| compound | symmetry | method | result |
|---|---|---|---|
| YVS4 | I41/amd | PET-OMAD-S (machine-learned potential) | bulk modulus B 57 GPa |
| ZrAuCsF6 | C2, No. 5 | DFT (r2SCAN) | calculated direct band gap 2.235 eV |